{"compound": "hydroxylated α-cristobalite SiO2(101) with 4.9 single silanols per nm²", "system": "reaction O-SiMe2(NMe2)* + H → O-SiMe2(NMeCH2)* + H2 (hydrogen abstraction by a radical; following O-H* + SiMe2(NMe2)2 → O-SiMe2(NMe2)* + HNMe2; the grafted Si is bonded to one O of the surface), 1.63 nm² slab cell", "method": "RPBE//r2SCAN+rVV10", "remark": "not checked against measurements", "activation barrier (from the adsorbed state) [eV]": -0.01, "transition-state energy (relative to the separated reactants) [eV]": 0.07, "reverse barrier (from the adsorbed products) [eV]": 0.58, "overall barrier (largest rise from any state to a later one, desorption included) [eV]": 0.08}
{"compound": "Si(100)-(2×1) slab fully H-capped at the dimers, one H per dimer atom", "system": "etch step (*Si)2(*SiH)SiF + H2O2(g) → (*Si)2SiF(OH) + *SiH(OH) (H2O2 breaking the Si-Si dimer bond), lateral cell area of 1.18 nm²", "method": "r2SCAN+rVV10", "remark": "this method missed its lab check on barriers; a higher saddle may lie on the way; a lower path may exist; a structure isn't fully relaxed; other bonds change too", "activation barrier (from an intermediate) [eV]": 1.91, "transition-state energy (relative to the separated reactants) [eV]": 0.77, "reverse barrier (from an intermediate) [eV]": 6.55}